Simulation summary

According to PBEsol on HSE06 geometries, a complex of a substitutional fluorine impurity at the oxygen site and a substitutional lanthanum impurity at the zirconium site (F_O–La_Zr) in m-ZrO₂ (charge +1, spin 1/2, on the O site with 3 Zr at a mean 2.09 Å, about C1 symmetry, nucleus: Zr with 7 O at 2.03 to 2.47 Å, 2.06 Å from the atom with the most spin) (remark: a lower, rearranged state exists; the isotropic part lacks core polarization) has a b(⁹¹Zr) (axial hf coupling, A∥ = a + 2b) of 0.62 MHz.